First-principles data

DFT (LDA) gives ZnSnN2 (space group P-6m2, no. 187) a mean Fermi velocity ⟨vF⟩ of 2.884 10⁵ m/s. DFT (LDA) predicts that AgInSSe (space group P3m1) has a mean Fermi velocity ⟨vF⟩ of 2.514 10⁵ m/s.